Calculated properties

We ran rev-vdW-DF2 on SnPtTa4Te12 in P-1 and found that its cell volume per atom is 27.7 Å3/atom.
When V2MnRu3 in P4/mmm is calculated with HSE06 hybrid DFT (remark: not the ground state), the N(E) within ~0.2 eV of EF is 0.302 states/eV per atom, the spin polarization ratio near the Fermi energy is 68.08 % and the highest spin magnetic moment among all atomic sites is 4.238 μB.
When a BaGa2Si2(100) slab in Cmcm (thickness t = 8.5 Å) is calculated with v2-sregTM, the N(E) within ~0.2 eV of EF is 0.240 states/eV per atom.
We ran r2SCAN+SOC on a Pd-on-Ir substitution in IrRhZnGa in F-43m (12.5% Pd substitution) and found that its N(E) within ~0.4 eV of EF is 0.261 states/eV per atom.
We ran DFT (PBEsol) on Pt5Ag6 in C2/m and found that its E_f is 0.00 eV/atom.
We ran MS-B86bl on a (010) film of Cs2Se (about 10 Å thick) and found that its ionization potential (IP) is 2.22 eV.
We ran HSE06+D3(BJ) on a Sb-on-Se substitution (site 2 of 3) in TaWSSe3 in P-3m1 (1 out of 18) and found that its N(E) within ~0.4 eV of EF is 0.268 states/eV per atom.
When a neutral Ca vacancy (2-fold site) in Ca4Ir in Pm-3m (40-atom supercell, Ca-rich conditions) is calculated with mBEEF (remark: doubtful: it includes the strain energy of another functional's geometry), the formation enthalpy is -0.23 eV.